Relaxed structures from a DFT study of a neutral Sn atom on C's site in clean diamond(001)-2×1

They can include metastable forms and reference structures, such as a clean host or a free molecule. Learned potentials proposed many of the starting structures, and made any amorphous part.

A slab (C223H16Sn), relaxed in r2SCAN+rVV10 with the first 48 atoms held:
240
Lattice="10.0618 0 0 0 10.0618 0 0 0 25" pbc="T T F"
H 1.184 0 6
H 3.847 0 6
H 6.215 0 6
H 8.878 0 6
H 1.184 2.515 6
H 3.847 2.515 6
H 6.215 2.515 6
H 8.878 2.515 6
H 1.184 5.031 6
H 3.847 5.031 6
H 6.215 5.031 6
H 8.878 5.031 6
H 1.184 7.546 6
H 3.847 7.546 6
H 6.215 7.546 6
H 8.878 7.546 6
C 0.8 0 7.01
C 4.231 0 7.01
C 5.831 0 7.01
C 9.262 0 7.01
C 0.8 2.515 7.01
C 4.231 2.515 7.01
C 5.831 2.515 7.01
C 9.262 2.515 7.01
C 0.8 5.031 7.01
C 4.231 5.031 7.01
C 5.831 5.031 7.01
C 9.262 5.031 7.01
C 0.8 7.546 7.01
C 4.231 7.546 7.01
C 5.831 7.546 7.01
C 9.262 7.546 7.01
C 1.258 1.258 7.785
C 3.773 1.258 7.785
C 6.289 1.258 7.785
C 8.804 1.258 7.785
C 1.258 3.773 7.785
C 3.773 3.773 7.785
C 6.289 3.773 7.785
C 8.804 3.773 7.785
C 1.258 6.289 7.785
C 3.773 6.289 7.785
C 6.289 6.289 7.785
C 8.804 6.289 7.785
C 1.258 8.804 7.785
C 3.773 8.804 7.785
C 6.289 8.804 7.785
C 8.804 8.804 7.785
C 2.515 1.258 8.624
C 7.546 1.258 8.624
C 2.515 3.773 8.624
C 7.546 3.773 8.624
C 2.515 6.288 8.623
C 7.546 6.288 8.623
C 2.515 8.804 8.623
C 7.546 8.804 8.623
C 0 1.258 8.782
C 5.03 1.258 8.782
C 0 3.773 8.782
C 5.03 3.773 8.782
C 0 6.288 8.781
C 5.031 6.288 8.781
C 0 8.804 8.781
C 5.031 8.804 8.781
C 2.515 0 9.547
C 7.546 0.001 9.546
C 2.515 2.515 9.547
C 7.546 2.515 9.547
C 2.515 5.031 9.547
C 7.546 5.03 9.546
C 2.515 7.546 9.545
C 7.546 7.546 9.544
C 0.001 0 9.633
C 5.03 0 9.633
C 0.001 2.515 9.634
C 5.03 2.515 9.634
C 0.001 5.031 9.633
C 5.03 5.031 9.633
C 0 7.546 9.632
C 5.031 7.546 9.632
C 1.27 0 10.482
C 3.761 0 10.482
C 6.299 0 10.481
C 8.793 0 10.481
C 1.27 2.515 10.483
C 3.761 2.515 10.483
C 6.299 2.515 10.482
C 8.793 2.515 10.482
C 1.27 5.031 10.482
C 3.761 5.031 10.482
C 6.299 5.03 10.481
C 8.793 5.03 10.481
C 1.27 7.546 10.48
C 3.761 7.546 10.48
C 6.301 7.546 10.477
C 8.791 7.546 10.477
C 1.272 1.258 11.373
C 3.759 1.258 11.373
C 6.3 1.259 11.371
C 8.793 1.259 11.371
C 1.272 3.773 11.373
C 3.759 3.773 11.373
C 6.3 3.772 11.371
C 8.793 3.772 11.371
C 1.271 6.29 11.369
C 3.76 6.29 11.369
C 6.302 6.29 11.367
C 8.791 6.29 11.367
C 1.271 8.803 11.369
C 3.76 8.803 11.369
C 6.302 8.803 11.366
C 8.791 8.803 11.366
C 0.002 1.257 12.26
C 2.515 1.258 12.267
C 5.029 1.257 12.26
C 7.546 1.259 12.262
C 0.002 3.774 12.26
C 2.515 3.773 12.267
C 5.028 3.774 12.26
C 7.546 3.772 12.262
C -0.001 6.292 12.253
C 2.515 6.29 12.264
C 5.032 6.292 12.253
C 7.546 6.288 12.258
C -0.001 8.801 12.253
C 2.515 8.803 12.264
C 5.032 8.801 12.253
C 7.546 8.805 12.258
C 7.546 0.003 13.144
C 7.546 2.515 13.148
C 2.515 5.033 13.148
C 5.033 5.04 13.146
C 7.546 5.028 13.144
C 10.06 5.04 13.146
C 7.546 7.546 13.138
C 2.515 10.06 13.148
C 5.033 10.053 13.146
C 10.06 10.053 13.146
C 0.005 2.515 13.161
C 2.515 2.515 13.156
C 5.026 2.515 13.161
C 0.003 7.546 13.151
C 2.515 7.546 13.153
C 5.028 7.546 13.151
C 6.301 0 14.035
C 8.792 0 14.035
C 6.301 2.515 14.042
C 8.792 2.515 14.042
C 1.26 5.043 14.032
C 3.771 5.043 14.032
C 6.301 5.031 14.035
C 8.792 5.031 14.035
C 6.3 7.546 14.027
C 8.793 7.546 14.027
C 1.26 10.05 14.032
C 3.771 10.05 14.032
C 1.28 2.515 14.055
C 3.751 2.515 14.055
C 1.279 7.546 14.052
C 3.752 7.546 14.052
C 1.268 1.227 14.927
C 3.762 1.227 14.927
C 6.302 1.26 14.931
C 8.791 1.26 14.931
C 1.269 3.804 14.927
C 3.762 3.804 14.927
C 6.302 3.771 14.931
C 8.791 3.771 14.931
C 1.276 6.292 14.945
C 3.755 6.292 14.945
C 6.303 6.292 14.913
C 8.789 6.292 14.913
C 1.276 8.801 14.945
C 3.755 8.801 14.945
C 6.303 8.801 14.913
C 8.789 8.801 14.913
C 2.515 1.088 15.797
C 5.032 1.26 15.791
C 10.061 1.26 15.791
C 5.032 3.771 15.791
C 10.061 3.771 15.791
C 2.516 3.943 15.797
C 5.032 6.287 15.756
C 7.546 6.301 15.85
C 10.06 6.287 15.756
C 5.032 8.806 15.756
C 7.546 8.792 15.85
C 10.06 8.806 15.756
C 7.546 1.25 15.866
C 7.546 3.781 15.866
C 2.515 6.314 15.95
C 2.515 8.778 15.95
C 5.055 0.002 16.608
C 10.038 0.002 16.608
C 5.055 5.029 16.608
C 10.038 5.029 16.608
C 5.041 7.546 16.588
C 10.052 7.546 16.588
C 5.095 2.515 16.689
C 9.998 2.515 16.688
C 7.546 2.515 16.792
C 7.546 5.069 16.771
C 7.546 7.546 16.792
C 7.546 10.024 16.771
C 2.516 5.067 16.877
C 2.515 7.546 16.883
C 2.515 10.026 16.877
Sn 2.515 2.515 17.174
C 6.324 2.515 17.649
C 8.769 2.515 17.649
C 6.272 5.066 17.597
C 8.821 5.066 17.598
C 6.232 7.546 17.611
C 8.86 7.546 17.611
C 6.272 10.027 17.598
C 8.821 10.027 17.597
C 1.084 0.007 17.718
C 3.947 0.007 17.718
C 1.084 5.024 17.718
C 3.947 5.024 17.718
C 1.138 7.546 17.676
C 3.893 7.546 17.676
C 0.834 2.515 18.048
C 4.197 2.515 18.048
C 5.802 6.305 18.313
C 9.291 6.305 18.313
C 5.801 8.788 18.313
C 9.291 8.788 18.313
C 5.961 1.199 18.355
C 9.132 1.199 18.355
C 5.961 3.832 18.355
C 9.132 3.832 18.354
C 0.63 6.298 18.353
C 4.401 6.298 18.352
C 0.63 8.795 18.353
C 4.401 8.795 18.353
C 0.436 1.207 18.518
C 4.595 1.207 18.518
C 0.436 3.824 18.517
C 4.595 3.824 18.517

A slab (C223H16Sn), relaxed in r2SCAN+rVV10 with the first 48 atoms held:
240
Lattice="10.0618 0 0 0 10.0618 0 0 0 25" pbc="T T F"
H 1.184 0 6
H 3.847 0 6
H 6.215 0 6
H 8.878 0 6
H 1.184 2.515 6
H 3.847 2.515 6
H 6.215 2.515 6
H 8.878 2.515 6
H 1.184 5.031 6
H 3.847 5.031 6
H 6.215 5.031 6
H 8.878 5.031 6
H 1.184 7.546 6
H 3.847 7.546 6
H 6.215 7.546 6
H 8.878 7.546 6
C 0.8 0 7.01
C 4.231 0 7.01
C 5.831 0 7.01
C 9.262 0 7.01
C 0.8 2.515 7.01
C 4.231 2.515 7.01
C 5.831 2.515 7.01
C 9.262 2.515 7.01
C 0.8 5.031 7.01
C 4.231 5.031 7.01
C 5.831 5.031 7.01
C 9.262 5.031 7.01
C 0.8 7.546 7.01
C 4.231 7.546 7.01
C 5.831 7.546 7.01
C 9.262 7.546 7.01
C 1.258 1.258 7.785
C 3.773 1.258 7.785
C 6.289 1.258 7.785
C 8.804 1.258 7.785
C 1.258 3.773 7.785
C 3.773 3.773 7.785
C 6.289 3.773 7.785
C 8.804 3.773 7.785
C 1.258 6.289 7.785
C 3.773 6.289 7.785
C 6.289 6.289 7.785
C 8.804 6.289 7.785
C 1.258 8.804 7.785
C 3.773 8.804 7.785
C 6.289 8.804 7.785
C 8.804 8.804 7.785
C 2.515 1.258 8.624
C 7.547 1.258 8.624
C 2.515 3.773 8.624
C 7.547 3.773 8.624
C 2.515 6.288 8.623
C 7.547 6.288 8.623
C 2.515 8.804 8.623
C 7.547 8.804 8.623
C 0 1.258 8.781
C 5.031 1.258 8.782
C 0 3.773 8.781
C 5.031 3.773 8.782
C 0 6.288 8.78
C 5.031 6.289 8.781
C 0 8.805 8.78
C 5.031 8.804 8.781
C 2.515 0 9.547
C 7.547 0 9.547
C 2.515 2.515 9.548
C 7.547 2.515 9.548
C 2.515 5.031 9.547
C 7.547 5.031 9.547
C 2.515 7.546 9.545
C 7.547 7.546 9.545
C 0 0.001 9.633
C 5.031 0 9.633
C 0 2.515 9.633
C 5.031 2.515 9.634
C 0 5.03 9.633
C 5.031 5.031 9.633
C 0 7.546 9.629
C 5.031 7.546 9.631
C 1.268 0 10.482
C 3.762 0 10.481
C 6.3 0 10.481
C 8.794 0 10.482
C 1.268 2.515 10.483
C 3.762 2.515 10.483
C 6.3 2.515 10.483
C 8.794 2.515 10.483
C 1.268 5.031 10.482
C 3.762 5.031 10.481
C 6.3 5.031 10.481
C 8.794 5.031 10.482
C 1.265 7.546 10.477
C 3.761 7.546 10.478
C 6.3 7.546 10.478
C 8.797 7.546 10.477
C 1.269 1.259 11.373
C 3.76 1.257 11.372
C 6.301 1.257 11.372
C 8.793 1.259 11.373
C 1.269 3.772 11.373
C 3.76 3.773 11.372
C 6.302 3.773 11.372
C 8.793 3.772 11.373
C 1.267 6.291 11.367
C 3.759 6.291 11.368
C 6.303 6.291 11.368
C 8.795 6.291 11.367
C 1.267 8.802 11.367
C 3.759 8.802 11.368
C 6.303 8.802 11.368
C 8.795 8.802 11.367
C 0 1.258 12.266
C 2.514 1.256 12.263
C 5.031 1.256 12.262
C 7.547 1.256 12.262
C 0 3.773 12.266
C 2.514 3.775 12.263
C 5.031 3.775 12.262
C 7.547 3.775 12.263
C 0 6.289 12.262
C 2.509 6.294 12.254
C 5.031 6.292 12.257
C 7.553 6.293 12.254
C 0 8.803 12.262
C 2.509 8.799 12.254
C 5.031 8.801 12.257
C 7.553 8.799 12.254
C 2.506 5.043 13.133
C 7.556 5.043 13.133
C 2.512 7.546 13.142
C 7.55 7.546 13.142
C 2.506 10.05 13.133
C 7.556 10.05 13.133
C 5.031 10.055 13.15
C 0 0 13.162
C 0 2.515 13.165
C 2.518 2.515 13.151
C 5.031 2.515 13.161
C 7.544 2.515 13.151
C 0 5.031 13.162
C 5.031 5.038 13.15
C 0 7.546 13.159
C 5.031 7.546 13.158
C 3.759 2.515 14.048
C 6.303 2.515 14.048
C 1.279 5.034 14.045
C 8.783 5.034 14.045
C 3.731 5.052 14.021
C 6.331 5.052 14.021
C 1.278 7.547 14.043
C 3.75 7.546 14.042
C 6.312 7.546 14.042
C 8.784 7.546 14.044
C 3.731 10.041 14.021
C 6.331 10.041 14.021
C 1.279 10.059 14.045
C 8.783 10.059 14.045
C 1.282 2.515 14.051
C 8.779 2.516 14.051
C 3.742 1.218 14.911
C 6.32 1.217 14.911
C 1.281 1.258 14.94
C 8.781 1.258 14.94
C 1.281 3.773 14.94
C 3.742 3.813 14.911
C 6.32 3.814 14.911
C 8.781 3.773 14.94
C 1.278 6.29 14.935
C 3.748 6.297 14.935
C 6.313 6.297 14.935
C 8.783 6.29 14.935
C 1.278 8.803 14.935
C 3.748 8.795 14.935
C 6.313 8.795 14.935
C 8.783 8.803 14.935
C 5.031 1.026 15.631
C 5.031 4.005 15.632
C 0 1.255 15.751
C 0 3.776 15.751
C 0 6.29 15.753
C 5.031 6.323 15.769
C 0 8.803 15.753
C 5.031 8.77 15.769
C 2.518 1.247 15.931
C 7.544 1.247 15.931
C 2.518 3.784 15.931
C 7.544 3.784 15.931
C 2.515 6.293 15.908
C 7.547 6.293 15.908
C 2.515 8.8 15.908
C 7.546 8.8 15.908
C 0 2.515 16.582
C 0 5.034 16.591
C 5.031 5.09 16.601
C 0 7.546 16.593
C 5.031 7.546 16.587
C 5.031 10.002 16.6
C 0 10.059 16.592
Sn 5.037 2.515 16.832
C 2.46 2.516 16.921
C 7.603 2.516 16.921
C 2.515 5.038 16.857
C 7.546 5.038 16.857
C 2.516 7.547 16.851
C 7.545 7.546 16.851
C 2.516 10.055 16.857
C 7.546 10.055 16.857
C 1.123 2.515 17.631
C 8.939 2.515 17.631
C 3.868 7.547 17.646
C 6.194 7.546 17.646
C 3.854 0.02 17.675
C 6.207 0.019 17.675
C 1.168 5.035 17.652
C 3.854 5.011 17.675
C 6.207 5.012 17.675
C 8.894 5.035 17.653
C 1.169 7.547 17.652
C 8.892 7.547 17.652
C 1.168 10.058 17.653
C 8.893 10.058 17.653
C 3.533 2.516 18.203
C 6.532 2.516 18.209
C 0.692 1.254 18.332
C 9.369 1.254 18.331
C 0.692 3.777 18.33
C 9.37 3.777 18.33
C 0.699 6.291 18.338
C 4.339 6.29 18.337
C 5.721 6.29 18.337
C 9.363 6.29 18.338
C 0.698 8.803 18.338
C 4.34 8.803 18.337
C 5.721 8.803 18.337
C 9.363 8.803 18.337
C 4.183 1.25 18.515
C 5.878 1.248 18.521
C 4.182 3.782 18.516
C 5.879 3.784 18.522

A slab (C223H16Sn), relaxed in r2SCAN+rVV10 with the first 48 atoms held:
240
Lattice="10.0618 0 0 0 10.0618 0 0 0 25" pbc="T T F"
H 1.184 0 6
H 3.847 0 6
H 6.215 0 6
H 8.878 0 6
H 1.184 2.515 6
H 3.847 2.515 6
H 6.215 2.515 6
H 8.878 2.515 6
H 1.184 5.031 6
H 3.847 5.031 6
H 6.215 5.031 6
H 8.878 5.031 6
H 1.184 7.546 6
H 3.847 7.546 6
H 6.215 7.546 6
H 8.878 7.546 6
C 0.8 0 7.01
C 4.231 0 7.01
C 5.831 0 7.01
C 9.262 0 7.01
C 0.8 2.515 7.01
C 4.231 2.515 7.01
C 5.831 2.515 7.01
C 9.262 2.515 7.01
C 0.8 5.031 7.01
C 4.231 5.031 7.01
C 5.831 5.031 7.01
C 9.262 5.031 7.01
C 0.8 7.546 7.01
C 4.231 7.546 7.01
C 5.831 7.546 7.01
C 9.262 7.546 7.01
C 1.258 1.258 7.785
C 3.773 1.258 7.785
C 6.289 1.258 7.785
C 8.804 1.258 7.785
C 1.258 3.773 7.785
C 3.773 3.773 7.785
C 6.289 3.773 7.785
C 8.804 3.773 7.785
C 1.258 6.289 7.785
C 3.773 6.289 7.785
C 6.289 6.289 7.785
C 8.804 6.289 7.785
C 1.258 8.804 7.785
C 3.773 8.804 7.785
C 6.289 8.804 7.785
C 8.804 8.804 7.785
C 2.515 1.257 8.625
C 7.546 1.257 8.622
C 2.515 3.773 8.624
C 7.546 3.773 8.622
C 2.515 6.289 8.625
C 7.546 6.29 8.622
C 2.515 8.804 8.624
C 7.546 8.804 8.62
C 0 1.257 8.782
C 5.03 1.257 8.782
C 0 3.773 8.782
C 5.031 3.773 8.782
C 0 6.289 8.782
C 5.03 6.289 8.782
C 0.001 8.804 8.781
C 5.03 8.804 8.781
C 2.515 2.515 9.548
C 7.546 2.514 9.544
C 2.515 5.032 9.548
C 7.546 5.032 9.544
C 2.515 7.548 9.549
C 7.546 7.551 9.543
C 2.515 10.06 9.549
C 7.546 10.058 9.543
C 0 2.515 9.633
C 5.031 2.515 9.633
C 0 5.032 9.633
C 5.031 5.032 9.633
C 0.001 7.548 9.634
C 5.03 7.548 9.634
C 0.001 10.06 9.634
C 5.03 10.06 9.634
C 1.269 2.514 10.482
C 3.762 2.514 10.482
C 6.302 2.513 10.478
C 8.791 2.513 10.478
C 1.269 5.032 10.482
C 3.762 5.032 10.482
C 6.302 5.033 10.478
C 8.791 5.033 10.478
C 1.27 7.548 10.484
C 3.761 7.548 10.484
C 6.302 7.55 10.478
C 8.79 7.551 10.478
C 1.27 10.06 10.484
C 3.761 10.06 10.484
C 6.302 10.058 10.478
C 8.79 10.058 10.478
C 6.306 1.249 11.363
C 8.787 1.249 11.363
C 1.269 1.254 11.372
C 3.762 1.254 11.372
C 1.269 3.773 11.37
C 3.762 3.773 11.37
C 6.304 3.773 11.366
C 8.789 3.773 11.366
C 1.269 6.292 11.372
C 3.762 6.292 11.372
C 6.306 6.298 11.363
C 8.787 6.298 11.363
C 1.272 8.804 11.38
C 3.759 8.804 11.38
C 6.301 8.804 11.374
C 8.792 8.804 11.374
C 5.043 1.246 12.248
C 10.049 1.246 12.248
C 5.043 6.301 12.248
C 10.049 6.301 12.248
C 2.515 1.256 12.268
C 7.546 1.253 12.259
C 2.515 3.773 12.262
C 5.038 3.773 12.251
C 7.546 3.773 12.262
C 10.055 3.773 12.251
C 2.515 6.29 12.268
C 7.546 6.294 12.259
C 0.002 8.804 12.27
C 2.515 8.804 12.278
C 5.029 8.804 12.27
C 7.546 8.804 12.266
C 7.546 0 13.149
C 2.515 2.516 13.146
C 5.051 2.488 13.129
C 7.546 2.51 13.145
C 10.041 2.488 13.129
C 2.515 5.031 13.146
C 7.546 5.036 13.145
C 5.051 5.058 13.129
C 10.041 5.058 13.129
C 7.546 7.546 13.149
C 0 0 13.165
C 2.515 0.003 13.165
C 5.031 0 13.165
C 0 7.546 13.165
C 2.515 7.543 13.165
C 5.031 7.546 13.165
C 6.306 0 14.047
C 8.786 0 14.047
C 1.231 2.499 14.007
C 3.8 2.499 14.007
C 6.315 2.51 14.043
C 8.777 2.51 14.043
C 1.231 5.048 14.007
C 3.8 5.048 14.007
C 6.315 5.037 14.043
C 8.777 5.037 14.043
C 6.306 7.546 14.047
C 8.786 7.546 14.047
C 1.28 0.002 14.067
C 3.751 0.002 14.067
C 1.28 7.545 14.067
C 3.751 7.544 14.067
C 1.058 3.773 14.772
C 3.973 3.773 14.772
C 6.311 1.258 14.939
C 8.782 1.258 14.939
C 6.345 3.773 14.946
C 8.748 3.773 14.946
C 6.311 6.288 14.939
C 8.782 6.288 14.939
C 6.307 8.804 14.932
C 8.786 8.804 14.932
C 1.27 1.26 14.967
C 3.761 1.26 14.967
C 1.27 6.286 14.967
C 3.761 6.286 14.967
C 1.28 8.804 14.96
C 3.751 8.804 14.96
C 5.037 1.257 15.779
C 10.055 1.257 15.779
C 5.092 3.773 15.757
C 10.001 3.773 15.757
C 5.037 6.29 15.779
C 10.055 6.29 15.779
C 5.033 8.804 15.768
C 10.059 8.804 15.768
C 7.546 1.257 15.899
C 7.546 3.773 15.898
C 7.546 6.289 15.899
C 7.546 8.804 15.883
C 2.515 1.206 16.004
Sn 2.516 3.773 16.035
C 2.515 6.34 16.004
C 2.515 8.804 15.954
C 5.043 2.505 16.632
C 10.05 2.504 16.632
C 5.043 5.042 16.631
C 10.05 5.042 16.631
C 5.045 7.549 16.611
C 10.048 7.549 16.611
C 5.045 10.059 16.611
C 10.048 10.059 16.611
C 7.546 2.518 16.844
C 7.546 5.029 16.844
C 7.546 7.555 16.821
C 7.546 10.053 16.821
C 2.515 7.584 16.9
C 2.515 10.024 16.899
C 2.515 2.249 17.218
C 2.515 5.297 17.218
C 6.237 7.556 17.634
C 8.856 7.556 17.634
C 6.237 10.052 17.634
C 8.856 10.052 17.634
C 6.226 2.512 17.668
C 8.867 2.512 17.668
C 6.225 5.034 17.668
C 8.867 5.034 17.668
C 1.124 7.558 17.707
C 3.907 7.558 17.707
C 1.124 10.05 17.707
C 3.907 10.05 17.706
C 1.131 2.452 17.83
C 3.9 2.453 17.83
C 1.131 5.094 17.83
C 3.9 5.094 17.83
C 5.79 8.804 18.339
C 9.302 8.804 18.339
C 0.586 1.216 18.437
C 4.445 1.216 18.437
C 5.814 1.231 18.353
C 9.279 1.231 18.353
C 0.644 3.773 18.44
C 4.387 3.773 18.441
C 5.77 3.773 18.366
C 9.323 3.773 18.365
C 0.585 6.331 18.436
C 4.445 6.331 18.437
C 5.814 6.315 18.353
C 9.279 6.315 18.353
C 0.638 8.804 18.369
C 4.393 8.804 18.368

A slab (C223H16Sn), relaxed in r2SCAN+rVV10 with the first 48 atoms held:
240
Lattice="10.0618 0 0 0 10.0618 0 0 0 25" pbc="T T F"
H 1.184 0 6
H 3.847 0 6
H 6.215 0 6
H 8.878 0 6
H 1.184 2.515 6
H 3.847 2.515 6
H 6.215 2.515 6
H 8.878 2.515 6
H 1.184 5.031 6
H 3.847 5.031 6
H 6.215 5.031 6
H 8.878 5.031 6
H 1.184 7.546 6
H 3.847 7.546 6
H 6.215 7.546 6
H 8.878 7.546 6
C 0.8 0 7.01
C 4.231 0 7.01
C 5.831 0 7.01
C 9.262 0 7.01
C 0.8 2.515 7.01
C 4.231 2.515 7.01
C 5.831 2.515 7.01
C 9.262 2.515 7.01
C 0.8 5.031 7.01
C 4.231 5.031 7.01
C 5.831 5.031 7.01
C 9.262 5.031 7.01
C 0.8 7.546 7.01
C 4.231 7.546 7.01
C 5.831 7.546 7.01
C 9.262 7.546 7.01
C 1.258 1.258 7.785
C 3.773 1.258 7.785
C 6.289 1.258 7.785
C 8.804 1.258 7.785
C 1.258 3.773 7.785
C 3.773 3.773 7.785
C 6.289 3.773 7.785
C 8.804 3.773 7.785
C 1.258 6.289 7.785
C 3.773 6.289 7.785
C 6.289 6.289 7.785
C 8.804 6.289 7.785
C 1.258 8.804 7.785
C 3.773 8.804 7.785
C 6.289 8.804 7.785
C 8.804 8.804 7.785
C 2.516 1.257 8.624
C 7.546 1.257 8.624
C 2.515 3.773 8.624
C 7.546 3.773 8.625
C 2.516 6.289 8.624
C 7.546 6.289 8.624
C 2.516 8.804 8.624
C 7.546 8.804 8.624
C 0 1.256 8.78
C 5.031 1.257 8.783
C 0 3.773 8.78
C 5.031 3.773 8.783
C 0 6.29 8.78
C 5.031 6.289 8.783
C 0 8.804 8.776
C 5.031 8.804 8.782
C 2.515 2.514 9.548
C 7.547 2.514 9.548
C 2.515 5.032 9.548
C 7.547 5.032 9.548
C 2.515 7.548 9.548
C 7.546 7.548 9.548
C 2.515 10.06 9.548
C 7.546 10.06 9.548
C 0 2.514 9.63
C 5.031 2.514 9.635
C 0 5.032 9.63
C 5.031 5.032 9.635
C 5.031 7.548 9.635
C 0 7.551 9.628
C 0 10.057 9.628
C 5.031 10.06 9.635
C 1.266 2.513 10.479
C 3.762 2.514 10.484
C 6.3 2.514 10.484
C 8.796 2.513 10.479
C 1.266 5.034 10.479
C 3.762 5.032 10.484
C 6.3 5.032 10.484
C 8.796 5.034 10.479
C 3.763 7.549 10.484
C 6.299 7.549 10.484
C 1.265 7.551 10.477
C 8.797 7.551 10.477
C 1.265 10.057 10.477
C 3.763 10.06 10.484
C 6.299 10.06 10.484
C 8.797 10.057 10.477
C 1.263 1.246 11.362
C 8.799 1.246 11.362
C 3.758 1.253 11.372
C 6.304 1.253 11.372
C 1.266 3.773 11.367
C 3.758 3.773 11.372
C 6.304 3.773 11.372
C 8.796 3.773 11.367
C 1.263 6.3 11.362
C 3.758 6.293 11.372
C 6.304 6.293 11.372
C 8.799 6.3 11.362
C 1.268 8.804 11.374
C 3.761 8.804 11.379
C 6.3 8.804 11.379
C 8.793 8.804 11.374
C 2.499 1.241 12.247
C 7.563 1.241 12.247
C 2.499 6.305 12.247
C 7.563 6.305 12.247
C 0 1.25 12.261
C 5.031 1.255 12.269
C 0 3.773 12.265
C 2.505 3.773 12.253
C 5.031 3.773 12.264
C 7.557 3.773 12.253
C 0 6.296 12.261
C 5.031 6.291 12.269
C 0 8.804 12.268
C 2.514 8.804 12.27
C 5.031 8.804 12.275
C 7.548 8.804 12.27
C 2.487 2.481 13.113
C 7.575 2.481 13.113
C 2.487 5.065 13.113
C 7.575 5.065 13.113
C 5.031 0.001 13.176
C 0 2.508 13.161
C 5.031 2.516 13.159
C 0 5.039 13.161
C 5.031 5.031 13.159
C 0 7.549 13.168
C 5.031 7.545 13.176
C 2.512 7.55 13.154
C 7.55 7.55 13.154
C 0 10.059 13.168
C 2.512 10.058 13.154
C 7.55 10.058 13.154
C 1.267 2.505 14.046
C 3.692 2.493 14.01
C 6.369 2.493 14.01
C 8.795 2.505 14.046
C 1.267 5.041 14.046
C 8.795 5.041 14.046
C 3.692 5.054 14.01
C 6.369 5.054 14.01
C 1.278 7.549 14.056
C 3.749 7.549 14.062
C 6.313 7.549 14.062
C 8.783 7.55 14.056
C 1.278 10.059 14.056
C 3.749 10.06 14.062
C 6.313 10.06 14.062
C 8.783 10.059 14.056
C 3.46 3.773 14.765
C 6.602 3.773 14.765
C 1.276 1.253 14.948
C 8.786 1.253 14.948
C 1.238 3.773 14.949
C 8.824 3.773 14.949
C 1.276 6.294 14.948
C 8.786 6.294 14.948
C 3.742 1.246 14.964
C 6.32 1.247 14.964
C 3.742 6.3 14.964
C 6.32 6.3 14.964
C 1.279 8.804 14.951
C 3.75 8.804 14.959
C 6.311 8.804 14.959
C 8.782 8.804 14.951
C 5.031 1.167 15.815
C 0 1.253 15.765
C 0 3.773 15.759
Sn 5.031 3.773 15.771
C 0 6.293 15.765
C 5.031 6.38 15.815
C 0 8.804 15.767
C 5.031 8.804 15.792
C 2.513 1.249 15.936
C 7.549 1.249 15.936
C 2.445 3.773 15.908
C 7.617 3.773 15.908
C 2.513 6.297 15.936
C 7.549 6.297 15.936
C 2.517 8.804 15.935
C 7.545 8.804 15.935
C 0 2.513 16.6
C 0 5.034 16.6
C 0 7.548 16.605
C 5.031 7.594 16.629
C 5.03 10.014 16.629
C 0 10.06 16.605
C 5.031 2.232 16.813
C 5.031 5.314 16.813
C 2.508 2.497 16.889
C 7.554 2.497 16.889
C 2.508 5.049 16.889
C 7.554 5.049 16.889
C 2.515 7.551 16.888
C 7.547 7.551 16.888
C 2.515 10.057 16.888
C 7.547 10.057 16.887
C 1.16 2.511 17.668
C 8.902 2.511 17.668
C 1.16 5.035 17.668
C 8.902 5.035 17.668
C 1.164 7.549 17.674
C 8.898 7.549 17.674
C 3.865 7.565 17.713
C 6.197 7.565 17.712
C 3.865 10.044 17.713
C 6.196 10.043 17.712
C 1.164 10.06 17.674
C 8.898 10.06 17.674
C 3.852 2.446 17.789
C 6.21 2.447 17.79
C 3.852 5.1 17.79
C 6.21 5.1 17.79
C 0.687 3.773 18.343
C 9.375 3.773 18.343
C 0.686 1.256 18.35
C 9.375 1.256 18.35
C 4.348 3.773 18.378
C 5.714 3.773 18.378
C 0.686 6.291 18.35
C 9.375 6.291 18.35
C 0.687 8.804 18.353
C 4.34 8.804 18.38
C 5.721 8.804 18.381
C 9.375 8.804 18.353
C 4.332 1.181 18.509
C 5.727 1.181 18.505
C 4.333 6.365 18.507
C 5.728 6.366 18.507
